Computed values

With r²SCAN, we obtain for the (111) facet of ScPt5Ge in #123 a work function of 4.92 eV.
With r²SCAN, we obtain for the (131) facet of BaIrSb2 in #63 a work function of 3.69 eV.